DFT results

| Crystal | Space group | System | Theory | Remark | Result |
|---|---|---|---|---|---|
| RhFe4Nb | F-43m | spins parallel | PBEsol+SOC | - | computed band gap 0.00 eV |
| VLaSrO4 | Cmcm | - | HISS | - | net moment 0.29 μB per atom |
| Ta2PdTe5Se | Cm | - | PET-OMat-S (machine-learned potential) | doubtful: it includes the strain energy of another functional's geometry | energy of formation -0.40 eV per atom |
| InCsBr3 | R-3 | - | DFT-HSE06 | - | computed band gap 1.18 eV |